Computed values

| Crystal | Space group | Functional | Formation energy [eV/atom] |
|---|---|---|---|
| Bi2PbSnO6 | #123 | SevenNet-l3i5 (machine-learned potential) | -0.75 |